r²SCAN on r²SCAN+rVV10 geometries gives a surface Ta atom (bonded to H and 10 Ta, and to C and Al of the adsorbate; 0.1 Å above the adsorbate-free surface's top heavy atom; one of 2 alike) beside the adsorbed product of the step AlMe2* → AlMe* + Me* (earlier: AlMe3 monomer dissociates at its bond to Me) on bare Ta(110) slab (θ = 0.81 nm⁻²) (remark: the product may have lower forms) a ground-state partial charge on Ta from Bader analysis of 0.07 e, a final-state Bader charge of Ta, including the core-hole charge of -0.73 e and a range of initial-state Ta 4f7/2 core-level shifts among like atoms (max − min) of 0.16 eV.